Simulation summary

Within N12-SX, the neutral point defect v_S (site 4 of 6) in CdZn5S6 in Cm (48-atom supercell) (remark: doubtful: the step to a band edge, which was taken from another method's bands, may not hold here) is found to have a computed maximum gap around the Fermi energy of 3.425 eV and a computed E_gap (HOMO-LUMO) of 3.425 eV.
Experimentally, undoped CuInS2 (I-42d) has a band gap of 1.53 eV (bulk). The point defect Ag_Cu in CuAu-ordered copper indium sulfide (25% Ag doping) was studied in HSE06, where its computed maximum gap around the Fermi energy equals 1.167 eV and its computed E_gap (HOMO-LUMO) equals 1.167 eV.
Within DD-RSH-CAM, V substituting for Cd (site 3 of 4) in MgCd2STe2 in Cm (1 in 12) is found to have a computed maximum gap around the Fermi energy of 1.978 eV, a computed E_gap (HOMO-LUMO) of 1.978 eV, a total spin moment m_s of the cell of 3 Bohr magnetons and a maximum spin magnetic moment on a single atom of 2.683 Bohr magnetons.
The point defect Se_S (site 2 of 2) in ordered AgAlS1.5Te0.5 in C2 (16.7% Se doping) was studied in DD-r2SCANH, where its computed maximum gap around the Fermi energy equals 3.008 eV and its computed E_gap (HOMO-LUMO) equals 3.008 eV.
Ba2Bi2Se5 in P-3m1 was studied in LDA, where its computed maximum gap around the Fermi energy equals 0.417 eV and its computed E_gap (HOMO-LUMO) equals 0.417 eV.
The point defect S_Se (3-fold site) in a sheet of hafnium triselenide (HfSe3) (substitution level 1/48) was studied in HSE06, where its computed maximum gap around the Fermi energy equals 1.294 eV and its computed E_gap (HOMO-LUMO) equals 1.294 eV.
Within HSE06, BaGaTaO5 in C2/c is found to have a computed maximum gap around the Fermi energy of 5.033 eV and a computed E_gap (HOMO-LUMO) of 5.033 eV.
In the lab, undoped GeS2 (phase not stated) shows a band gap of 3.4 eV. Within DD-RSH-CAM, the point defect Bi_S in germanium disulfide (GeS2) in P42/nmc (substitution level 1/16) (remark: doubtful: a missing or small moment may come from starting with too little spin, or none) is found to have a computed maximum gap around the Fermi energy of 0.451 eV, a computed E_gap (HOMO-LUMO) of 0.000 eV, a total spin moment m_s of the cell of 0.000 Bohr magnetons and a maximum spin magnetic moment on a single atom of 0.000 Bohr magnetons.
The neutral point defect Mg_i in MgSe2 in Pnnm (24-atom supercell) was studied in HSE06, where its computed maximum gap around the Fermi energy equals 1.851 eV and its computed E_gap (HOMO-LUMO) equals 1.851 eV.
Within r²SCAN, the neutral point defect v_Hg in BaSrHgSn in F-43m (32-atom supercell) is found to have a computed maximum gap around the Fermi energy of 0.366 eV and a computed E_gap (HOMO-LUMO) of 0.366 eV.
Within optPBE-vdW, Zn substituting for As (site 3 of 4) in AsS2 in P21 (1 in 8) is found to have a computed maximum gap around the Fermi energy of 1.105 eV and a computed E_gap (HOMO-LUMO) of 0.090 eV.
The point defect As_C in H3Sn2PCO3Cl2 in P-1 (substitution level 1/4) was studied in vdW-DF, where its computed maximum gap around the Fermi energy equals 1.680 eV and its computed E_gap (HOMO-LUMO) equals 0.379 eV.
Within HSE06, the neutral point defect v_O (site 2 of 2) in KNa2PO3S in Cm (32-atom supercell) is found to have a computed maximum gap around the Fermi energy of 4.173 eV and a computed E_gap (HOMO-LUMO) of 4.173 eV.
Within r2SCAN+D3(BJ), Ba2GeSe4 in P21/m is found to have a computed maximum gap around the Fermi energy of 1.889 eV and a computed E_gap (HOMO-LUMO) of 1.889 eV.
Experiment gives undoped SrSnP2O8 (phase not stated) an optical gap of 3.76 eV (UV absorption edge, UV-Vis absorption). The neutral point defect Cu_i in SrSnP2O8 in P-3 (36-atom supercell) was studied in HSE06, where its computed maximum gap around the Fermi energy equals 3.177 eV and its computed E_gap (HOMO-LUMO) equals 0.000 eV.
CuPtF6 in P-1 was studied in B3LYP (remark: doubtful), where its computed maximum gap around the Fermi energy equals 3.497 eV.